Simulation summary

Task: estimate the SCAN result for Cu9O2 [C2/m].
Answer: magnetic moment 0.00 μB/atom

Q: What does DFT (r2SCAN) give for Ti3WN5 [P3m1]?
A: The magnetic moment is 0.00 μB/atom.

Task: estimate the DFT (r2SCAN) result for YFe4Pt2 [P4_2/mnm].
Answer: magnetic moment 1.74 μB/atom

Q: What does DFT (r2SCAN) give for cubic perovskite CsHgF3 [Pm-3m]?
A: The magnetic moment is 0.00 μB/atom.

Task: estimate the DFT (r2SCAN) result for epsilon-NiIn.
Answer: magnetic moment 0.00 μB/atom

Q: What does hybrid DFT (HSE06) give for Mg3MnO5 [C2/m]?
A: The magnetic moment is 0.00 μB/atom.

Q: What does r²SCAN+rVV10 give for Li2Ca2MgSn2Te6 [R-3m]?
A: The magnetic moment is 0.00 μB/atom.

Q: What does DFT (r2SCAN) give for Zr6Pb2C5 [P-3m1]?
A: The magnetic moment is 0.00 μB/atom.

Task: estimate the DFT (r2SCAN) result for Hf3Ga2B4 [P-6m2].
Answer: magnetic moment 0.00 μB/atom

Task: estimate the HSE06+D3 result for TlCd3O(OH)4F3 [P21].
Answer: magnetic moment 0.00 μB/atom

Task: estimate the r²SCAN+rVV10 result for CsTi3InSn4 [P6/mmm] (remark: the magnetic order is undecided).
Answer: magnetic moment 0.00 μB/atom

Q: What does DFT (r2SCAN) give for filled beta-Mn-type Mo3Re2C?
A: The magnetic moment is 0.00 μB/atom.

Task: estimate the DFT (r2SCAN) result for TiHg3 [Cmcm].
Answer: magnetic moment 0.00 μB/atom

Q: What does DFT (r2SCAN) give for MgPt3O6 [Cmmm]?
A: The magnetic moment is 0.00 μB/atom.

Task: estimate the r²SCAN+rVV10 result for Ta2O5 [Imma].
Answer: magnetic moment 0.00 μB/atom

Task: estimate the DFT (r2SCAN) result for Er20Ru5RhPt54 [I4] (remark: 4f moments left out).
Answer: magnetic moment 0.00 μB/atom

Task: estimate the DFT (r2SCAN) result for LaPtIn2 [Cmcm].
Answer: magnetic moment 0.00 μB/atom

Q: What does vdW-DF-cx give for TaSeCl [C2/m]?
A: The magnetic moment is 0.00 μB/atom.

Q: What does DFT (r2SCAN) give for ScGa3O6 [P2_1/m]?
A: The magnetic moment is 0.00 μB/atom.

Q: What does DFT (r2SCAN) give for Sc2Ti19Al39 [Pmmm]?
A: The magnetic moment is 0.05 μB/atom.

Q: What does r²SCAN+rVV10 give for RaTiN2 [I-42d]?
A: The magnetic moment is 0.00 μB/atom.

Q: What does r²SCAN+rVV10 give for Sr3(BO3)2 [R-3c]?
A: The magnetic moment is 0.00 μB/atom.

Task: estimate the DFT (r2SCAN) result for Ga2SbP [I-42d].
Answer: magnetic moment 0.00 μB/atom

Task: estimate the r²SCAN+rVV10 result for Sc3Ta3Ru8Sn2 [Pm-3m].
Answer: magnetic moment 0.00 μB/atom